Simulation summary

low-density a-InGaZnO₄ (ρ = 5.53 g/cm³), O atom (neighbours Ga at 1.87 Å (which has 3 O), Ga at 1.91 Å (4 O), In at 2.29 Å (6 O), In at 2.46 Å (6 O); 2.96 Å from the defect) at an O vacancy (charge +1; the missing O was bonded to 2 Ga and 2 Zn; nearest metals Zn at 1.8 Å, Ga at 2.1 Å, Ga at 2.4 Å, Zn at 2.6 Å and Ga at 3.1 Å); HSE06 on r2SCAN geometries (remark: a learned potential made the glass; this form is never the stable one in HSE06); site-projected s spin magnetisation (PAW sphere): 0.003 electrons; p-projected spin density integrated over the atomic PAW sphere: 0.043 electrons